Calculated properties

r2SCAN+rVV10 gives Fm-3m Pt(110) on P-3m1 CaZn2P2(0001) a shortest distance across of 2.37 Å and an interface dipole of 1.05 eV.
r2SCAN+rVV10 predicts that hexagonal AuSn (10-10)/rhombohedral B6O (10-11) has a shortest distance across of 2.17 Å and an interface dipole of -1.43 eV.
r2SCAN+rVV10 gives Fm-3m HfC(100) on I-4 BAsO4(100), fit 2 a shortest distance across of 2.33 Å and an interface dipole of -0.547 eV.
r2SCAN+rVV10 gives cubic CoSi2 (110)/cubic SrTiO3 (100), fit 2 a shortest distance across of 1.71 Å and an interface dipole of 0.850 eV.
r2SCAN+rVV10 predicts that Immm V3B4(001) on R-3m NaYS2(0001) has a shortest distance across of 2.50 Å and an interface dipole of 2.82 eV.
r2SCAN+rVV10 predicts that cubic Au (100)/tetragonal SnO (001) has a shortest distance across of 2.58 Å and an interface dipole of 1.23 eV.
r2SCAN+rVV10 predicts that orthorhombic Ni2Si (101)/orthorhombic KAuO2 (011) has a shortest distance across of 1.62 Å and an interface dipole of 0.434 eV.
r2SCAN+rVV10 gives hexagonal AuSn (10-10)/tetragonal ZnGeAs2 (101) a shortest distance across of 2.51 Å and an interface dipole of -0.207 eV.
r2SCAN+rVV10 gives cubic NbN (100)/rhombohedral MgPdF6 (21-3-2) a shortest distance across of 1.87 Å and an interface dipole of -4.76 eV.
r2SCAN+rVV10 gives orthorhombic NiGe (001)/tetragonal CuInTe2 (110) a shortest distance across of 2.43 Å and an interface dipole of 0.0272 eV.
r2SCAN+rVV10 gives cubic Al (110)/cubic Rb2S (110), fit 3 a shortest distance across of 2.22 Å and an interface dipole of 2.65 eV.
r2SCAN+rVV10 gives rhombohedral RbLuO2 (10-14)/cubic Si (111), fit 2 a shortest distance across of 1.73 Å.
r2SCAN+rVV10 gives Fm-3m NdSe(100) on Pbam PbZrO3(001) a shortest distance across of 2.40 Å and an interface dipole of 0.405 eV.
r2SCAN+rVV10 gives orthorhombic NbB (111)/rhombohedral CaPdF6 (01-12) a shortest distance across of 1.39 Å and an interface dipole of -2.56 eV.
r2SCAN+rVV10 gives orthorhombic ZrPtGe (001)/TiO2 (110) (P42/mnm) a shortest distance across of 2.06 Å and an interface dipole of -1.16 eV.
r2SCAN+rVV10 gives tetragonal Ta3B2 (110)/orthorhombic NdRhO3 (100) a shortest distance across of 2.03 Å and an interface dipole of 0.119 eV.
r2SCAN+rVV10 predicts that orthorhombic Sb2S3 (100)/cubic Si (100) has a shortest distance across of 2.28 Å and an interface dipole of -0.0497 eV.
r2SCAN+rVV10 predicts that cubic RuSi (100)/trigonal SiO2 (10-11), fit 4 has a shortest distance across of 1.70 Å.
r2SCAN+rVV10 predicts that cubic HfIr3 (100)/orthorhombic BaTiO3 (100) has a shortest distance across of 2.06 Å and an interface dipole of 0.394 eV.
r2SCAN+rVV10 gives Fm-3m Au(100) on Pn-3m Ag2O(100) a shortest distance across of 2.17 Å.
r2SCAN+rVV10 predicts that cubic Pt (111)/orthorhombic YCuS2 (100) has a shortest distance across of 2.26 Å and an interface dipole of 1.22 eV.
r2SCAN+rVV10 gives hexagonal Re (0001)/cubic BaS (100), fit 2 a shortest distance across of 2.54 Å and an interface dipole of 2.95 eV.
r2SCAN+rVV10 predicts that Pm-3n Nb3Sn(110) on Fm-3m HfO2(110), fit 2 has a shortest distance across of 2.19 Å and an interface dipole of 1.45 eV.
r2SCAN+rVV10 gives hexagonal Ti2AlC (0001)/monoclinic Mg3P2O8 (011) a shortest distance across of 2.12 Å and an interface dipole of 0.665 eV.
r2SCAN+rVV10 gives cubic CaO (100)/cubic Ca2Ta2O7 (100) a shortest distance across of 1.93 Å and an interface dipole of -1.25 eV.
r2SCAN+rVV10 gives cubic Pb (100)/tetragonal K2MgH4 (001) a shortest distance across of 2.14 Å and an interface dipole of 1.55 eV.
r2SCAN+rVV10 predicts that orthorhombic Zr2Se (110)/cubic BeTe (110) has a shortest distance across of 2.58 Å and an interface dipole of -0.481 eV.
r2SCAN+rVV10 gives cubic ThN (110)/orthorhombic V2MoO8 (010) a shortest distance across of 2.19 Å and an interface dipole of -3.02 eV.
r2SCAN+rVV10 predicts that Fm-3m VN(100) on I4/mcm SrS2(112) has a shortest distance across of 2.47 Å and an interface dipole of 0.635 eV.
r2SCAN+rVV10 gives cubic Nb (110)/trigonal SrZn2As2 (10-11), fit 3 a shortest distance across of 2.53 Å and an interface dipole of 1.43 eV.
r2SCAN+rVV10 predicts that cubic Pt (110)/monoclinic ZnV2O6 (001) has a shortest distance across of 2.02 Å and an interface dipole of 0.302 eV.
r2SCAN+rVV10 gives cubic LaBi (100)/orthorhombic TlF (100) a shortest distance across of 2.23 Å and an interface dipole of 0.531 eV.